Simulation summary

orthorhombic CaAgGa (space group Imm2); r²SCAN; reflectance (450 nm): 63 %; reflectance (550 nm): 63 %; reflectance (633 nm): 61 %; reflectance (650 nm): 62 %
Ca2PdInO6 (space group P21/c); HSE; calculated band gap: 0.00 eV
hexagonal Mg2NiGe (space group P63/mmc); r²SCAN; volume: 16.2 Å³/atom
CrMoF5 (space group P21/c); r²SCAN+U; mean Bader charge (Cr): 1.63 e; mean Bader charge (Mo): 2.19 e; mean Bader charge (F): -0.76 e
orthorhombic Sr2Pt2Zn (space group Immm); r²SCAN; nearest neighbours (Pt–Zn): 2.62 Å; nearest neighbours (Sr–Pt): 3.18 Å
Rb2LiAsO4 (space group Cmc21); r²SCAN; hole mass (along a): 2.3 m_e; hole mass (along c): 7.6 m_e; hole mass (along b): 49 m_e
tetragonal CaRu2GeSi (space group I4mm); r²SCAN; field gradient Vzz (Ca): -3.62 ×10²¹ V/m²; field gradient's asymmetry (Ca): 0.00; quadrupole coupling size (Ca): 3.57 MHz; highest NQR line (Ca): 0.764 MHz; field gradient Vzz (Ru): 8.33 ×10²¹ V/m²; field gradient's asymmetry (Ru): 0.23
monoclinic PdPt2Te4 (space group C2/m); r²SCAN; electrons per atom (filled shells, Te 5p): 4.1; band centre from the Fermi level (filled shells, Te 5p): -4.02 eV
monoclinic Ca2PtSn2 (space group C2/m); r²SCAN; permittivity at 633 nm (ε1): 0.43; permittivity at 633 nm (ε2): 14
hexagonal PuIrSn (space group P-62m); r²SCAN; formation energy: -0.76 eV/atom
BaCuF4 (space group Cmc21); r²SCAN shifted to the HSE06 gap; onset of direct absorption at 1 per μm: 4.52 eV; calculated onset above band gap: 0.07 eV; onset of direct absorption at 10 per μm: 4.67 eV; direct absorption at 589 nm: 0.00 per μm; efficiency of an ideal solar cell 0.5 μm thick by direct absorption: 0.0 %
orthorhombic RbBa2BiO5 (space group Immm); r²SCAN; nearest neighbours (Bi–O): 2.11 Å; nearest neighbours (Ba–O): 2.58 Å; nearest neighbours (Rb–O): 3.24 Å
tetragonal MgVCo2 (space group P4/mmm); r²SCAN; volume: 13.0 Å³/atom
ScTi2Mn9 (space group R-3m); r²SCAN; volume: 15.0 Å³/atom
Li2CeNiO4 (space group I-4m2); r²SCAN+U; energy above hull: 75 meV/atom; density: 5.31 g/cm³
Ca2Al2Hf2O9 (space group Pbcn); r²SCAN; electron density of states mass: 4.3 m_e; effective density of conduction states at 300 K: 2.2e+20 per cm³; distance to the next conduction band: 0.00 eV; hole mass: 4.6 m_e; hole density of states mass: 4.2 m_e; effective density of valence states at 300 K: 2.1e+20 per cm³
monoclinic Ca4Ni3CoSi8O24 (space group P2); r²SCAN+U; bulk over shear modulus: 1.82; longitudinal sound speed: 7.52 km/s; transverse sound speed: 4.23 km/s; mean sound speed: 4.71 km/s; Debye temperature: 631 K; minimum lattice thermal conductivity: 1.8 W/(m K)
monoclinic CoNiP6 (space group C2/m); r²SCAN; unscreened plasma energy of free electrons: 2.55 eV; least unscreened plasma energy over polarisations: 2.18 eV; lowest plasmon: 21.28 eV; sunlight absorbed by an opaque piece: 56 %; daylight through a 10 nm film: 23 %; width of hyperbolic range: 0.00 eV
orthorhombic Cu5AlSi2 (space group Pbam); r²SCAN; calculated band gap: 0.00 eV
trigonal Mn2PdI6 (space group P-31m); HSE; calculated least direct gap: 1.60 eV
monoclinic NiSb2F8 (space group C2/c); r²SCAN+U; bulk modulus: 16 GPa
hexagonal Ti10Ge3Si3 (space group P-62m); r²SCAN (remark: metallic, and in good metals electrons carry most of the heat); bulk over shear modulus: 1.50; longitudinal sound speed: 7.24 km/s; transverse sound speed: 4.31 km/s; mean sound speed: 4.77 km/s; Debye temperature: 567 K; minimum lattice thermal conductivity: 1.4 W/(m K)
WC-type vanadium nitride (space group P-6m2); r²SCAN; resistivity times mean free path along worst axis: 75.7 ×10⁻¹⁶ Ω m²
orthorhombic YCoIr (space group Imma); r²SCAN; width of hyperbolic range: 0.00 eV; mean interband ε2 from 800 to 2500 nm: 42
orthorhombic C6H4CoN4O2 (space group P212121); r²SCAN+rVV10; elastic constant (C44): 17.2 GPa; elastic constant (C55): 8.4 GPa; elastic constant (C66): 9.0 GPa
tetragonal Ag2ZnIn (space group P4/mmm); r²SCAN; plasma frequency: 7.43 eV; rms Fermi velocity: 13.6 ×10⁵ m/s; resistivity times mean free path: 12.8 ×10⁻¹⁶ Ω m²; lowest plasma frequency: 6.24 eV; highest plasma frequency: 7.95 eV; resistivity times mean free path along best axis: 11.5 ×10⁻¹⁶ Ω m²
trigonal CsScGeCl6 (space group P312); r²SCAN+rVV10; nearest neighbours (Sc–Cl): 2.49 Å; nearest neighbours (Ge–Cl): 2.65 Å; nearest neighbours (Cs–Cl): 3.43 Å
monoclinic CsHB2P2O9 (space group P21/c); r²SCAN; mean electron effective mass: 0.53 m_e
trigonal ZnMnSe2 (space group P3m1); r²SCAN; mean electron effective mass: 0.21 m_e
tetragonal La2Pt3AlSn4 (space group P-4m2); r²SCAN; interband ε2 (0.5 eV): 53; interband ε2 (0.75 eV): 24; interband ε2 (1 eV): 19; interband ε2 (1.25 eV): 19; interband ε2 (1.5 eV): 18; interband ε2 (2 eV): 19
rhombohedral SrPtSi2 (space group R-3m); r²SCAN; interband ε2 (0.5 eV): 19; interband ε2 (0.75 eV): 20; interband ε2 (1 eV): 17; interband ε2 (1.25 eV): 13; interband ε2 (1.5 eV): 12; interband ε2 (2 eV): 9.2
rhombohedral Li2MgPd2In2 (space group R-3m); r²SCAN; nearest neighbours (Li–Li): 2.71 Å; nearest neighbours (Li–Pd): 2.74 Å; nearest neighbours (Pd–In): 2.75 Å; nearest neighbours (Mg–Pd): 2.79 Å